Calculations on a vacancy of Hf in monoclinic HfO2 (space group P21/c) (net spin 0 μB at charge 0 and 1 μB at charge -1) with hybrid DFT (HSE06) (remark: a lower electronic state was found; the carrier changes its orbital on the way; one vibration describes it poorly; such barriers missed their lab check, and real ones can be far lower) yield a Marcus barrier height for electron trapping at the defect with charge 0 of 0.03 eV.

Calculations on substitutional aluminum adjacent to a single vacancy in diamond cubic Si (total magnetic moment 0 μB for q = +1 and 1 μB for q = 0) with DD-r²SCAN (remark: such barriers missed their lab check, and real ones can be far lower) yield a Marcus barrier height for electron trapping at the defect with charge +1 of 2.40 eV, a classical hole capture barrier at charge 0 from the configuration coordinate diagram of 0.28 eV and a Marcus hole-capture barrier, q = 0 of 0.03 eV.